Calculated properties

formula, space group, system, method, remark, result
a-InGaZnO (In:Ga:Zn = 2:3:1), -, "O atom (bonded to 2 In and 1 Ga at 1.84 to 2.20 Å), pristine, quenched model 4", r2SCAN with semicore states, such values missed their lab check; a learned potential made the glass, ¹⁷O quadrupolar coupling constant C_Q 4.16 MHz
gas-phase ion-pair formation e⁻ + Mg(EtCp)(NH2) → Mg(EtCp)⁺ + NH2⁻ + e⁻, -, -, PBE0-D3(BJ)//ωB97X-D3(BJ), not checked against measurements, thermochemical reaction threshold ΔE(0 K) 9.30 eV
organosilicate glass (SiCOH) with CH2 as a quarter of its bridges (modelled as Si32C16O48H32), -, "reaction Si-C + CH3OH → Si-OCH3 + H-C of one molecule with one Si-C bond, lowest found in a search over such bonds", r2SCAN on r2SCAN+rVV10 geometries, the same calculation in r2SCAN+rVV10 missed its lab check on reaction energies; the glass is a bond-switching model, "energy of reaction from the separated gas molecule and glass, negative when energetically favored -1.00 eV"
amorphous form of In2O3, -, "O atom (bonded to 4 In; 3.20 Å from the defect) at interstitial H (charge -1; as H on metal; nearest metals In at 1.9 Å, In at 2.7 Å, In at 2.9 Å, In at 3.1 Å and In at 3.2 Å)", HSE06 on r2SCAN geometries, such values missed their lab check; a learned potential made the glass; usually not the lowest form at this charge, ¹⁷O quadrupolar coupling constant C_Q 4.34 MHz
the gas-phase oxidative addition RhH(PF3)3 + H2 → RhH3(PF3)3, -, -, PW6B95-D3(BJ)//ωB97X-D3(BJ), the same calculation in ωB97M-V missed its lab check on activation energies; DFT didn't confirm the whole path, relative enthalpy ΔH of the singlet TS in step 2 of 2 at 298 K (separated reactants as zero) -11.9 kJ mol⁻¹
zinc interstitial in amorphous GeO2, -, mean over the most stable site of each cell, HSE06 on r2SCAN geometries, not checked against measurements; a learned potential made the glass, trap level Et − Ev (2+/0) 3.12 eV
amorphous In-Zn oxide (In:Zn = 5:1), -, "O atom (bonded to 3 In and 1 Zn; to 3 In without the defect; 3.69 Å from the defect) at interstitial H (charge -1; as a hydroxyl; nearest metals Zn at 2.3 Å, Zn at 2.6 Å, In at 2.7 Å, In at 2.7 Å and In at 3.0 Å)", DFT-r2SCAN, "not checked against measurements; a learned potential made the glass; it may ionize in a larger cell; metals trap two of the electrons, and in HSE06 such forms are almost never as stable as charge +1; includes a lasting rearrangement of the glass; without the cell's charged background, about 0.2 eV higher per unit of positive charge; with the core hole its sign may differ", "initial-state O 1s binding energy relative to the average for oxygen in the defect-free film -0.24 eV; O 1s binding energy shift in the initial-state approximation, relative to the same atom without the defect 0.17 eV"
"hydroxylated α-cristobalite SiO2(101) (single silanols, 4.9 OH/nm²)", -, "reaction O-H* + Pd(acac)2 → O-Pd(acac)* + Hacac (first ligand exchange), cell area 1.63 nm²", HSE06-D3(BJ)//r2SCAN+rVV10, "r2SCAN+rVV10 missed its lab check on barriers; the path ends above the lowest product, and the step's own rise may be far lower", overall energy barrier including desorption (largest rise from any state to a subsequent one) 2.59 eV
reaction Co(CH3CH(CH2)NC(CH3)NCH(CH3)CH3)(iPr-amd)* → Co(iPr-amd)* + CH3CH(CH2)NC(CH3)NCH(CH3)CH3* on Co(0001), -, "iPr-amd: N,N'-diisopropylacetamidinate", rev-vdW-DF2, "the barrier may be far too high, as the path may not begin at the reactant's lowest pose", "dTS(Co-N), breaking bond 2.56 Å; imaginary frequency of the transition state (magnitude, rigid slab) 87 cm-1; net atomic Bader charges summed over the adsorbate in the transition state -0.75 e; zero-point energy correction to the forward activation energy -0.04 eV"
Cu(hfac)(cod)* → Cu(cyclo[CH2CH2CHCHCH2CHCHCH])(hfac)* + H* on the Al-terminated θ-CuAl2(001) surface with 3.8 CH3 nm⁻² preadsorbed, -, "1.83 nm² cell, cod: 1,5-cyclooctadiene, hfac: hexafluoroacetylacetonate", harmonic transition-state theory on optB88-vdW//rev-vdW-DF2, "the same calculation in rev-vdW-DF2 missed its lab check on clean surfaces' barriers; the surface itself rearranges; the search may have missed a lower arrangement of the layer; may be too fast, as any rise to the separated fragments isn't counted", "log10 of the reactive uptake coefficient at 300 °C, excluding site blocking by the layer 0.0"
amorphous InZnO_x (In/Zn = 1/5), -, "O atom (bonded to 4 Zn; 3.16 Å from the defect) at an O vacancy (charge +2; the missing O was bonded to 1 In and 3 Zn; nearest metals Zn at 1.7 Å, Zn at 1.9 Å, Zn at 2.5 Å, In at 2.7 Å and Zn at 3.3 Å)", DFT-r2SCAN, "not checked against measurements; a learned potential made the glass; includes a lasting rearrangement of the glass; without the cell's charged background, about 0.2 eV higher per unit of positive charge; with the core hole its sign may differ", "initial-state O 1s binding energy relative to the average for oxygen in the defect-free film 0.19 eV; O 1s binding energy shift in the initial-state approximation, relative to the same atom without the defect 0.15 eV"
cubic MgZn3Se4, #215, "Ag_Zn center, ordered alloy", DD-RSH-CAM, this method missed its lab check on levels, emission linewidth at 300 K for electron capture by the 0 charge state 0.28 eV
CH3CH2I(a) → CH3CHI(a) + H(a) on the Mo(110) surface with a preadsorbed iodine density of 5.3 atoms/nm², -, supercell area of 1.12 nm², rev-vdW-DF2, "this method missed its lab check on clean surfaces' barriers; the barrier may be too high, as the path starts above the reactants' lowest state; the layer rearranges into a higher form than its reference, and a lower one may exist; the clean surface's value is doubtful", "transition-state energy relative to that on the clean surface, both referenced to the gas phase 1.47 eV"
monoclinic ZrO2, -, "F_O-Nb_Zr, charge 0, spin 1, on the O site with 3 Zr at a mean 2.09 Å, about C1 symmetry, nucleus: F with 2 Zr at 2.15 to 2.26 Å and 1 Nb at 2.22 Å, part of the defect, 2.22 Å from the atom with the most spin", r2SCAN on HSE06 geometries, in a test radical the isotropic part was over 25% off the all-electron value, ¹⁹F isotropic hfc constant 15.3 MHz; ¹⁹F axial hyperfine parameter (A∥ − a_iso)/2 9.98 MHz
wurtzite AlN co-doped with Mg (6.25% of cation sites) and W (2.08% of cation sites), -, "fully relaxed, one Al44Mg3WN48 SQS, uniform switching through the layered hexagonal (P6_3/mmc) structure", r2SCAN+rVV10, this method missed its lab check; real films switch at far lower fields, "intrinsic coercive field from the maximum slope of the switching path, forward 25.3 MV/cm; backward intrinsic coercive field (maximum-slope estimate from the switching path) 26.5 MV/cm"
"Si28B6P4O75 glass (a borophosphosilicate with Si, B and P in the atomic proportions 14:3:2)", -, "reaction P-O + CH3OH → P-OCH3 + H-O of one molecule with one P-O bond, at one 1.58 Å bond of the attacked PO4 unit, selected for low transition-state energy, the leaving O bridging 1 P and 1 Si at an angle of 137°", PBE0-D3(BJ) on r2SCAN+rVV10 geometries, the same calculation in r2SCAN+rVV10 missed its lab check on reaction energies; the glass is a bond-switching model, "energy of reaction from the separated gas molecule and glass, negative when energetically favored -0.62 eV"
sphalerite (ZnS), -, Fe_i center, r2SCAN with HSE06 band edges, a lower state may be missing; less sure for a partly filled d or f shell; the host's gap may be too narrow, trap level Et − Ev (2+/+) 1.30 eV; trap depth Ec − Et (2+/+) 2.07 eV; trap level Et − Ev (+/0) 2.73 eV; trap depth Ec − Et (+/0) 0.64 eV
"Si dangling bond back-bonded to three Si atoms, plus added O, near the nitrided SiO2/Si(001) interface", -, "depth in Si = 1.4 Å, relative to interface 1", TASK, one site in one model; a lower structure may be missing; the passivant also bonds to other atoms; the defect moves or rebonds away from this site; the same calculation in HSE06 missed its lab check, thermodynamic transition level ε(0/-1) relative to the Si valence band maximum 0.04 eV
wurtzite ZnO, #186, "Va_O-Va_Zn, total magnetic moment 1 μB for q = +1 and 0 μB for q = 0", DD-r2SCAN, such values missed their lab check, "relaxation energy in charge state +1, from the equilibrium geometry of charge state 0 0.74 eV; S (q = +1, from the q = 0 geometry) 24; ħΩ (charge +1, +1/0 configuration coordinate) 25 meV; relaxation energy in charge state 0, from the equilibrium geometry of charge state +1 0.98 eV; S (q = 0, from the q = +1 geometry) 28; ħΩ (charge 0, +1/0 configuration coordinate) 31 meV"
monoclinic WO3, #14, Fe_i center, DFT-r2SCAN, a lower state may be missing, "number of unpaired electrons in the +5 charge state 3; number of unpaired electrons in the +4 charge state 4; number of unpaired electrons in the +3 charge state 5; number of unpaired electrons in the +2 charge state 4; m_loc(Fe), q = +5, PAW-sphere projection 2.47 μ_B; m_loc(Fe), q = +4, PAW-sphere projection 3.22 μ_B"
a Si dangling bond (backed by three Si) with added OH near the interface of SiO2 on Si0.75Ge0.25(001) strained to Si, -, 0.8 Å into the Si0.75Ge0.25 from interface 2, HISS, "one site in one model; the site was built around H, so may be tight; a lower structure may be missing; its depth differs with its charge; not checked against measurements", "ΔE of passivation with O2 and H2 molecular references at EF = E_midgap(Si0.75Ge0.25), negative = exothermic -4.28 eV; passivation energy E_pass (H2O in, 1/2 H2 out, negative = exothermic) at midgap Fermi level of Si0.75Ge0.25 -1.52 eV"
α-quartz GeO2, -, "Y_Ge-Y_Ge, charge -1, spin 1/2, about C1 symmetry, nucleus: Ge with 4 O at 1.73 to 1.77 Å, 2.81 Å from the atom with the most spin", PBEsol on HSE06 geometries, this charge is never the stable one; the isotropic part lacks core polarization, a_iso(⁷³Ge) 1.73 MHz; anisotropic ⁷³Ge hyperfine coupling constant b (A∥ = a + 2b) 0.05 MHz
hexagonal Al3Ir, #194, "unsupported nanowire of diameter 0.92 nm with its axis along [10-10], made, modeled as a periodic Al24Ir8 cell of 32 atoms", DFT-r2SCAN, partly reconstructed from the ideal cut, mean bond-length relaxation (d_relaxed − d_ideal)/d_ideal from the ideal cut 0.7 %; maximum transverse internuclear separation d_max in the wire 8.5 Å
(-111)-oriented β-ZrF4 surface, -, "reaction Zr(NMe2)* + F* + HNMe2(g) → Zr(NMe2)2* + HF(g) at a top Zr atom (originally bonded to 6 F), 1.80 nm² supercell", r2SCAN+rVV10, not checked against measurements; a state may be metastable, ΔE of ligand uptake 1.28 eV